Compound & Space group & Case & Functional & Result \\
\hline
Sn₃Ge₃Se₂S₂Te₂ & Cm & - & PET-OMat-S (machine-learned potential) & formation energy -0.3 eV per atom \\
Ga₅P₂As₂Sb & C2 & In_Ga (next to 2 As and 2 P), site fraction 1/15 & DFT (r2SCAN) & substitution energy 0.2 eV \\
MgCuP(101̄0) surface & P6₃mc & 6.8 Å thick film & hybrid DFT (HSE06) & electron affinity 4.0 eV \\
Ca₂MgPt₄Al₃ & P4̄m2 & Pb_Mg, site fraction 1/4 & AM05 & density of states within about 0.4 eV of the Fermi level 0.483 states/eV per atom \\